Calculated properties

| Formula | Space group | Method | Remark | Alloy formation enthalpy from the R3m parent compounds CdAlAsSe and CdAlSbSe [meV atom⁻¹] |
|---|---|---|---|---|
| Al₃AsCd₃Sb₂Se₃ | Cm, No. 8 | HISS | doubtful: it includes the strain energy of another functional's geometry | -0.179 |